r²SCAN predicts that K₂CuVS₄ in Fddd, no. 70 has a magnetic moment per atom of 0.00 μB/atom.
r²SCAN predicts that Yb₄MgRh₆Sb₆ in Im3̄m, no. 229 (remark: the magnetic order is undecided) has a magnetic moment per atom of 0.05 μB/atom.
r²SCAN gives Rb2KAlF6 in Fm-3m a magnetic moment per atom of 0.00 μB/atom.
r2SCAN+rVV10 gives calcium niobium oxynitride in P4bm, no. 100 a magnetic moment per atom of 0.00 μB/atom.
PBE predicts that MoRu₂Be in Fm3̄m, no. 225 has a magnetic moment per atom of 0.00 μB/atom.
PBEsol predicts that VO2F in Cc has a magnetic moment per atom of 0.00 μB/atom.
r²SCAN gives KW₂O₆ in P4/m, no. 83 (remark: the magnetic order is undecided) a magnetic moment per atom of 0.02 μB/atom.
r2SCAN+rVV10 gives Sr₂Bi in I4/mmm, no. 139 a magnetic moment per atom of 0.00 μB/atom.
r²SCAN gives sodium pyrosulfate in P1̄, no. 2 a magnetic moment per atom of 0.00 μB/atom.
PBEsol predicts that CsCl-type CoBe has a magnetic moment per atom of 0.18 μB/atom.
optB86b-vdW predicts that Ta2Se in P4/nmm has a magnetic moment per atom of 0.00 μB/atom.
r²SCAN gives γ-LiFeO2 in I41/amd a magnetic moment per atom of 0.00 μB/atom.